Computed values

crystal; symmetry; case; functional; remark; result
potassium calcium bromide (KCaBr3); Pnma, orthorhombic; (100)-oriented surface, 2 Br termination above K; r²SCAN+rVV10; -; calculated surface gap 4.92 eV
Se3 Sn2 Te1; Pm, monoclinic; -; r²SCAN+rVV10; -; "calculated monolayer band gap 0.26 eV; calculated monolayer direct band gap 0.34 eV; calculated single-layer band gap including spin-orbit interaction 0.19 eV"
TiV8; C2/m; neutral Ti vacancy, Ti-rich; r²SCAN; -; "E_f (unrelaxed) 3.11 eV; total moment difference (final − initial) 0.0 Bohr magnetons"
Bi1 Se3 Si1; R-3, rhombohedral; (0001)-oriented surface, 3 Se termination above Si; r²SCAN+rVV10; -; surface energy σ 0.13 J/m^2
PbSe0.622S0.378; Fm-3m, cubic; disordered solid solution; r²SCAN+rVV10; -; average volume per atom 27.9 Å³/atom
Ag2 O9 Ti4; C2/m, monoclinic; electron self-trapping; r²SCAN; -; "self-trapping energy 0.26 eV; level position below the CBM 0.89 eV; lattice distortion energy 0.63 eV; hopping activation energy Ea 0.13 eV"
lacunar spinel GaNb4Se8; -; neutral Ga vacancy defect (Vac_Ga), Ga-rich regime; r²SCAN; Another defect let the crystal relax to a form that is 10 meV per atom lower, so the crystal is unstable at 0 K; E_form 1.86 eV
strontium selenite (SrSeO3); P21/m, monoclinic; H interstitial defect (H_i), under the most favorable growth conditions for the defect; r²SCAN with HSE06 band edges; -; defect formation energy with EF halfway between the VBM and CBM 1.42 eV